| Compound | System | Method | Remark | Bader charge of Ti (ground state) [e] | Bader charge of Ti (with the core hole, counting its charge) [e] |
|---|---|---|---|---|---|
| bare TiN(100) | surface Ti atom (bonded to H and 5 N, and to Si of the adsorbate; 0.1 Å below the adsorbate-free surface's top heavy atom) beside the adsorbed product of the step SiH4 → SiH3* + H*, coverage 0.86 per nm² | r2SCAN on r2SCAN+rVV10 geometries | the program warned about the relaxation's electronic state; the product may have lower forms | 1.84 | 1.46 |
| clean (101) face of TiO₂ in the anatase structure | surface Ti atom (bonded to 5 O, and to N of the adsorbate; 0.7 Å below the adsorbate-free surface's top heavy atom) beside intact adsorbed HNMe2, coverage 0.86 per nm² | r2SCAN on r2SCAN+rVV10 geometries | - | 2.29 | 2.08 |